DFT results

Compound; System; Functional; Remark; d_Ti-O (new bond, final state) [Å]
germanium (100)-(2×1) surface passivated with one OH and one H per dimer, OH groups in a line on one side of the dimer row; reaction O-H* + TiCl4 → O-TiCl3* + HCl (first ligand exchange), 1.28 nm² cell; r2SCAN+rVV10; -; 1.73
4H-SiC(0001), with one OH on each top Si atom; reaction O-H* + Ti(NMe2)4 → O-Ti(NMe2)3* + HNMe2 (first ligand exchange), 0.98 nm² cell; r2SCAN+rVV10; on the hexagonally stacked one of this polytype's two terraces; 1.87